First-principles data

When a C atom (bonded to 3 H and C; one of 6 alike) of intact adsorbed Al(iBu)3 on SiO2(101) (α-cristobalite, single SiOH: 4.9 nm⁻²) (coverage 0.61 per nm²) is calculated with HSE06 ΔSCF on r²SCAN+rVV10 geometries (remark: its lab check passed, but had no case like this), the core-level C 1s binding energy (from the vacuum level of the adsorbate-free surface, calibrated to one measured line) is 289.54 eV.
We ran RPBE ΔSCF on r²SCAN+rVV10 geometries on a C atom (in C8H20N2Si; bonded to N and 3 C; C-N 1.48 Å, C-C 1.53 Å) of reacted SiH2(NHtBu)2 (split into C8H21N2Si (on Ru) and H (on Ru)) on adsorbate-free Ru(0001) (coverage 0.63 per nm²) (remark: its lab check passed, but had no case like this; other products may be lower; a charge-transfer final state, so the main line may lie higher) and found that its core-level C 1s binding energy (from the Fermi level, calibrated to one measured line) is 286.03 eV.